Computed values

Crystal & System & Functional & Remark & Magnetic moment enclosed by the atom-centred spheres of the OH at a simulation time of 5.84 fs [μ_B] & Magnetic moment enclosed by the atom-centred spheres of the OH at a simulation time of 12.97 fs [μ_B] & Magnetic moment enclosed by the atom-centred spheres of the OH at a simulation time of 20.83 fs [μ_B] & Magnetic moment enclosed by the atom-centred spheres of the OH at a simulation time of 31.49 fs [μ_B] & Magnetic moment enclosed by the atom-centred spheres of the OH at a simulation time of 44.96 fs [μ_B] & Magnetic moment enclosed by the atom-centred spheres of the OH at a simulation time of 62.96 fs [μ_B] \\
\hline
amorphous Si2N2O with 1.7 NH2, 3.4 OH and 3.4 NH per nm² & recoil ejection of OH from the surface, OH with 1 O-Si bond to the surface given 7.624 eV of translational energy straight out along the normal, its O starting 1.02 Å under the highest atom, single run in a 1.18 nm² cell at 0 K & r2SCAN molecular dynamics & a learned potential made the glass & 0.00 & 0.00 & 0.00 & 0.52 & 0.62 & 0.65 \\